{"compound": "α-cristobalite SiO2(101) with 4.9 single silanols per nm²", "system": "reaction La-O-H* + TiCl4 → La-O-TiCl3* + HCl (next cycle's ligand exchange; following O-H* + LaCp3 → O-La(C5H5)2* + CpH and then O-La(C5H5)2* + H2O → O-La(C5H5)(OH)* + CpH and then O-La(C5H5)(OH)* + H2O → O-La(OH)2* + CpH; the grafted La is bonded to two O and two OH of the surface), 1.63 nm² cell", "method": "HSE06-D3(BJ)//r²SCAN+rVV10", "remark": "r2SCAN+rVV10 missed its lab check on barriers; a lower path may exist; the starting surface has a lower form", "activation energy from the adsorbed state [eV]": 0.76, "barrier height measured from the separated reactants [eV]": -1.23, "reverse energy barrier from the product state before desorption [eV]": 0.24, "overall activation energy (maximum energy increase from any state to any later state, including desorption) [eV]": 0.83}
{"compound": "Al2O3 on Al0.25Ga0.75N(0001)", "system": "Ga atom (bonded to 1 H at 1.66 Å, 3 N at 1.97 to 2.04 Å and 1 O at 2.01 Å; bonded to the added H; 0.8 Å into the Al0.25Ga0.75N from the interface at the Ga face (0001) of Al0.25Ga0.75N) at interstitial H (charge -1; 0.3 Å into the amorphous Al2O3 from the interface at the Ga face (0001) of Al0.25Ga0.75N) in a stack", "method": "DFT-HSE06", "remark": "one small model of the interface; the glass has partly ordered", "ground-state intrinsic atomic orbital (IAO) charge on the gallium atom [e]": 0.88}
{"compound": "amorphous oxide with a metal composition of In:Ga:Zn = 2:3:1", "system": "O atom (bonded to 3 Ga; 2.59 Å from the defect) at an O vacancy holding one H (charge +1; as H on metal; the missing O was bonded to 2 In and 2 Ga; nearest metals In at 2.1 Å, Ga at 2.2 Å, Ga at 2.4 Å, In at 2.5 Å and Zn at 2.9 Å)", "method": "LAK on r²SCAN geometries", "remark": "such values missed their lab check; a learned potential made the glass", "¹⁷O NMR quadrupolar coupling parameter C_Q [MHz]": 4.99}
{"compound": "gaseous MoCl4(thf)2", "system": "name: tetrachlorobis(tetrahydrofuran)molybdenum", "method": "ωB97M-V//ωB97X-D3(BJ)", "change in cation energy upon geometry optimization from the neutral structure [eV]": -0.17, "energy change of the anion on relaxation from the neutral geometry [eV]": -0.45}
{"compound": "rhombohedral perovskite LaAlO3", "system": "point defect Sb_Al, overall spin moment 0 μB when the defect charge is +2, 1 μB when it is +1", "method": "DFT-HSE06", "remark": "one charge is never the lowest (negative U); from an extrapolated curve; such values missed their lab check", "E(q = +1, Req of q = +2) − E(q = +1, Req of q = +1) [eV]": 1.66, "S (q = +1, from the q = +2 geometry)": 25}
{"compound": "Si3Ge:B (P-4m2, [B] = 3.8×10²⁰ cm⁻³, 1.04% of Si sites)", "system": "ordered alloy, neutral dopants in periodic images, 4 Si neighbours, cell of undoped host at r2SCAN, -42m, no SOC", "method": "HSE06 on r²SCAN geometries", "remark": "this method missed its lab check; another form is close in energy, and other methods may prefer it", "hole optical effective mass [m_e]": 0.329, "bare free-carrier plasmon energy [eV]": 1.26}
{"compound": "the aqueous equilibrium [Bi(NO3)(H2O)7]²⁺ + NO3⁻ ⇌ [Bi(NO3)2(H2O)4]⁺ + 3 H2O", "system": "ligand, in any protonation state: nitrate", "method": "ωB97M-V/SMD//B3LYP-D4 with no outer waters", "remark": "this method missed its lab check; the method's mean absolute error on like measurements is 9.3 log units", "lg K for complex formation at 25 °C": 2.6, "standard Gibbs free energy of reaction at 25 °C [kJ mol⁻¹]": -14.9}
{"compound": "reaction Al(CH3)3* → Al(CH3)2* + CH3* on Al-terminated γ-TiAl(110) precovered with 17.5 Al per nm²", "system": "lateral cell area: 1.37 nm²", "method": "optB88-vdW//rev-vdW-DF2", "remark": "this method puts whole depositions too far uphill; an adsorbed state may be short-lived", "reaction energy with each species adsorbed separately [eV]": -0.11}
{"compound": "Si", "system": "Ni_i-Al_Si associate, charge -1, atom: Si with 3 Si at 2.34 to 2.38 Å, 1 Ni at 2.37 Å and 1 Al at 2.48 Å, 2.4 Å from the defect", "method": "HSE06 ΔSCF on r²SCAN geometries", "remark": "such values missed their lab check; one k-point can split like atoms by about 0.3 eV; the frozen core may make Si's shifts 10 to 20% too large", "Si 2p core-level shift (CLS) referenced to the ideal bulk crystal [eV]": -0.75}
{"compound": "amorphous Ga-Zn oxide (Ga:Zn = 1:1)", "system": "O atom (neighbours Ga at 1.84 Å (which has 4 O), Ga at 1.85 Å (4 O), Zn at 1.93 Å (4 O); 3.76 Å from the defect) at an O vacancy (charge +2; the missing O was bonded to 2 Ga and 1 Zn; nearest metals Ga at 1.9 Å, Zn at 2.0 Å, Ga at 2.7 Å, Ga at 3.3 Å and Zn at 3.4 Å), 1 eV broadening, energy scale calibrated to ZnO's measured peak", "method": "r²SCAN with half a core hole", "remark": "not checked against measurements; a learned potential made the glass", "absolute height of the 1st of 2 peaks in the oxygen K-edge absorption spectrum [Mb]": 1.54, "O K-edge XAS intensity at the top of peak 2 of 2 (as a cross section) [Mb]": 0.50}
{"compound": "clean monoclinic HfO2(-111) surface", "system": "surface Hf atom (bonded to 6 O, and to N of the adsorbate; 0.9 Å below the adsorbate-free surface's top heavy atom; one of 3 alike) beside the adsorbed product of the step Ta(NMe2)5 → Ta(NMe2)4* + NMe2*, θ = 0.76 nm⁻²", "method": "PBEsol ΔSCF on r²SCAN+rVV10 geometries", "remark": "its lab check passed, but had no case like this; its calibration, in a metal, may not carry over; the product may have lower forms; less sure for a transition metal in a compound", "EB(Hf 4f7/2) (adsorbate-free surface E_vac = 0, calibrated to one experimental line) [eV]": 21.20}
{"compound": "HfZrO4 (hafnium zirconium oxide)", "space_group": "Pc", "system": "Ti_Hf-N_O associate, polar orthorhombic, layer-by-layer Hf/Zr ordering on (001), defect charge +3, O site (nearest neighbors: 2 Hf at 2.04–2.13 Å, 1 Zr at 2.17 Å)", "method": "DFT-r2SCAN", "remark": "such values missed their lab check", "initial-state chemical shift of the oxygen 1s binding energy for one atom 4.8 Å from the centre of the defect, referenced to the perfect lattice [eV]": 0.62}